DFT results

[MEAM (force field)] MnCoNi₆ (space group P4/mmm, no. 123), -1.5% uniaxial strain along [001], other dimensions held: energy relative to the unstrained cell = 2.025 meV/atom, uniaxial stress, positive in tension = -3.951 GPa